compound; symmetry; case; method; result
MgTiTa; P4/nmm; W substituting for Ta, 1 in 8; MS1; DOS within ~0.4 eV of EF 0.912 states/eV per atom
CaIrAl4Si2; P4/mmm, no. 123; -; HSE06; DOS within ~0.4 eV of EF 0.169 states/eV per atom
Sc6BiSb2Se3; C2/m, no. 12; -; r2SCAN+D3(BJ)+SOC; "DOS within ~0.4 eV of EF 0.478 states/eV per atom; alloy formation enthalpy from the R-3m parent compounds Sc2BiSe and Sc2SbSe 0.774 meV atom⁻¹"
YRuP; P-62m; neutral Ru vacancy, 27-atom cell; HSE06; DOS within ~0.4 eV of EF 0.185 states/eV per atom